DFT results

Q: What does DFT-r2SCAN give for one additional C atom incorporated in an amorphous TaC matrix (in one cell, at the highest saddle of the easiest endless path, with nearby atoms Ta 2.03, Ta 2.04, Ta 2.05, C 2.06, Ta 2.15 Å away) (remark: a learned potential made the glass)?
A: The C imaginary frequency, lowest of 3 modes, frozen-host approximation is 144 cm-1, the C vibrational frequency (host atoms fixed, middle of three modes) is 668 cm-1 and the highest of the three C vibrational frequencies with host atoms fixed is 786 cm-1.